At the r2SCAN level, Na2Sn2O5 (space group #63) shows a bulk modulus of 101 GPa.

At the r2SCAN+rVV10 level, antiperovskite Sr3BiN shows a bulk modulus of 49 GPa.

At the r2SCAN level, NaGeAsS (space group #156) shows a bulk modulus of 32 GPa.

At the r2SCAN level, barium zinc oxide (BaZnO2) (space group #152) shows a bulk modulus of 93 GPa.

According to r2SCAN+rVV10, lead(IV) fluoride (PbF4) (space group #167) has a bulk modulus of 23 GPa.

According to r2SCAN, kyawthuite (bismuth antimonate) has a bulk modulus of 99 GPa.

According to r2SCAN+rVV10, RbF3 (space group #58) has a bulk modulus of 17 GPa.

At the r2SCAN level, Y2CI (space group P63/mmc) shows a bulk modulus of 72 GPa.